DFT results

alpha-Al2O3 [R-3c], Si on Al's site next to interstitial H, net spin 1 μB at charge +1 and 0 μB at charge 0, in a metastable form at charge 0 | HSE06 + one-dimensional multiphonon theory (remark: one charge is never the lowest (negative U); other routes probably dominate; such values missed their lab check badly, and real capture can be far faster) | direct multiphonon hole capture cross-section at 150 K, charge state 0: 3.9e-23 cm² | direct multiphonon hole capture cross-section at 450 K, charge state 0: 2.7e-22 cm² | nonradiative hole capture coefficient at 300 K, direct multiphonon emission, for a centre initially in charge state 0: 6.4e-16 cm³/s | Ea of the hole-capture cross-section σp(T) around 300 K (initial charge state q = 0): 0.06 eV